Computed values

Cl4K2Zn [C2/m]; DFT-PBEsol; mean bond length between the Zn site and its 2 nearest neighbours: 2.348 angstrom
Ag2S2Zn [P21/c]; DFT-PBEsol; mean bond length between the Zn site and its 2 nearest neighbours: 2.211 angstrom